DFT results

formula & theory & remark & E_ads (vs. isolated atom, negative = bound) [eV] \\
\hline
adsorbed W monomer on Cu(111) stretched biaxially by 3% & GGA-PBEsol & the same calculation in r2SCAN+rVV10 missed its lab check on metal adatoms & -3.639 \\
single Cu adatom on the W(110) surface whose outermost layer is one-quarter Bi & r²SCAN+rVV10 & this method missed its lab check on metal adatoms; the adatom is metastable, as it's lower once it enters or rearranges the surface; the added element's arrangement is assumed & -3.457 \\
single Ru adatom on the Mo(110) surface whose outermost layer is one-quarter Au & r²SCAN+rVV10 & this method missed its lab check on metal adatoms; the added element's arrangement is assumed & -6.104 \\
a single Cu adatom on Co(10-10) & RPBE & the same calculation in r2SCAN+rVV10 missed its lab check on metal adatoms & -2.822 \\
isolated Ru adatom on one pseudomorphic Ru layer grown on Ir(111) & r²SCAN+rVV10 & this method missed its lab check on metal adatoms; the added element's arrangement is assumed & -5.671 \\
lone Ir adatom on a coherently strained 2 ML Ir overlayer on Ru(0001) & GGA-PBEsol & the same calculation in r2SCAN+rVV10 missed its lab check on metal adatoms; the added element's arrangement is assumed & -6.376 \\
lone Mo adatom on 3% biaxially compressed Ta(110) & GGA-PBEsol & the same calculation in r2SCAN+rVV10 missed its lab check on metal adatoms & -5.760 \\
single H_ad on bare, dimerized Si(100) (buckled, p(2×2)) & rev-vdW-DF2 & not checked against measurements & -3.192 \\